DFT results

Compound & Space group & Method & Remark & Result \\
\hline
NbTeS4 & C2/m & LDA & - & calculated band gap 0.00 eV \\
tetragonal NbTi$_2$AlB & No. 123 & r²SCAN & without LO-TO splitting & ω$_{max}$(Γ) 728 1/cm \\